{"compound": "In₈Te₂Se₃S₃", "space_group": "P3m1, No. 156", "system": "uniaxial strain ε = +0.8% along [1-100]", "method": "PBE+D3(BJ)", "E_strained − E_unstrained [meV atom⁻¹]": 0.299, "tension-positive uniaxial stress [GPa]": 0.420}
{"compound": "CdHgSe₂", "space_group": "P-4m2, No. 115", "system": "-0.5% (001) biaxial strain", "method": "WC", "E_strained − E_unstrained [meV atom⁻¹]": 0.134, "average in-plane stress (tensile positive) [GPa]": -0.160}
{"compound": "GaAl2As3", "space_group": "P3m1", "system": "+1% biaxial strain in the (0001) plane", "method": "GFN1-xTB (tight binding)", "E_strained − E_unstrained [meV atom⁻¹]": 1.707, "average in-plane stress (tensile positive) [GPa]": 1.216}
{"compound": "Fe2Ni3", "space_group": "P-3m1", "system": "-1.5% biaxial strain in the (0001) plane", "method": "PET-OMat-S (machine-learned potential)", "E_strained − E_unstrained [meV atom⁻¹]": 4.431, "average in-plane stress (tensile positive) [GPa]": -1.441}
{"compound": "RbNaHI", "space_group": "P4mm", "system": "+2% uniaxial strain along [001]", "method": "PBE+D3", "E_strained − E_unstrained [meV atom⁻¹]": 0.972, "tension-positive uniaxial stress [GPa]": 0.457}
{"compound": "Ta₂O₅", "space_group": "Pmm2, No. 25", "system": "uniaxial strain ε = -1.6% along [010]", "method": "PBE", "E_strained − E_unstrained [meV atom⁻¹]": 2.384, "tension-positive uniaxial stress [GPa]": -3.561}
{"compound": "LuBa₂Cu₃O₆", "space_group": "P4/mmm, No. 123", "system": "-2% (110) biaxial strain", "method": "PET-OMat-S (machine-learned potential)", "E_strained − E_unstrained [meV atom⁻¹]": 6.914, "average in-plane stress (tensile positive) [GPa]": -3.858}
{"compound": "In₂Ga₂N₃As", "space_group": "Pm, No. 6", "system": "uniaxial strain ε = +1.5% along [100]", "method": "GFN1-xTB (tight binding)", "E_strained − E_unstrained [meV atom⁻¹]": 1.147, "tension-positive uniaxial stress [GPa]": 1.490}